We ran rev-vdW-DF2//r²SCAN+rVV10 on the reaction [C4H9S]* + Cu(hfac)2 → hfac* + [C4H9S]Cu(hfac) (Cu(hfac)2 = bis(hexafluoroacetylacetonato)copper) at a full inhibitor layer of butanethiol (bound by BuSH → C4H9S* + ½ H2; 6.1 per nm²), less one molecule per cell, on bare Cu(111) surface (supercell area of 1.48 nm²) (remark: not checked against measurements; a surface atom is drawn up, over an unknown barrier; from a constrained structure, not a true saddle) and found that its transition-state energy (relative to the separated reactants) is 1.44 eV.
We ran transition-state theory on optB88-vdW//r²SCAN+rVV10 on the reaction Mo(CO)6 → MoC6O6* (in which its C bonds to the surface's N) on clean TiN (100) facet (10 Pa gas pressure, 1.16 nm² cell) (remark: r2SCAN+rVV10 missed its lab check on sticking probabilities; with estimated vibrations) and found that its log10 of the rate constant of the reaction from the adsorbed state in s⁻¹ (250 °C) is 5.8.
We ran transition-state theory on r²SCAN+rVV10 on the reaction Mo(NtBu)2(NMe2)2 → Mo(NtBu)(NMe2)2* + NtBu* (Mo(NtBu)2(NMe2)2 = bis(tert-butylimido)bis(dimethylamido)molybdenum) at a full inhibitor layer of butanethiol (bound by BuSH → C4H9S* + ½ H2; 6.1 per nm²) on bare W(110) (1.48 nm² cell, gas at 10 Pa) (remark: not checked against measurements; a surface atom is drawn up, over an unknown barrier; from a constrained structure, not a true saddle; the top may be a constrained point on the way into the layer; with estimated vibrations) and found that its log10 of the prefactor of the reaction from the adsorbed state in s⁻¹ (250 °C) is 9.3 and its log10 of the rate constant of the reaction from the adsorbed state in s⁻¹ (250 °C) is -82.8.
When (cyclopentadienyl)tris(dimethylamido)hafnium adsorbed on α-cristobalite SiO₂(101) surface with 4.9 Si-H groups per nm² (supercell area of 1.63 nm²) is calculated with HSE06-D3(BJ)//r²SCAN+rVV10 (remark: not checked against measurements), the molecular adsorption energy (negative if bound) is -0.77 eV.